Simulation summary

Cs2PtSb2 [Cmcm] | r2SCAN+rVV10 | Pugh's ductility index (B/G): 2.29 | longitudinal speed of sound: 2.20 km/s | transverse sound velocity: 1.16 km/s | average acoustic velocity: 1.29 km/s | characteristic Debye temperature Θ: 114 K | minimum lattice thermal conductivity: 0.22 W/mK
TaRu3 [R-3m] | r2SCAN (remark: metallic, and in good metals electrons carry most of the heat) | Pugh's ductility index (B/G): 2.62 | longitudinal speed of sound: 5.69 km/s | transverse sound velocity: 2.86 km/s | average acoustic velocity: 3.21 km/s | characteristic Debye temperature Θ: 392 K | minimum lattice thermal conductivity: 1.1 W/mK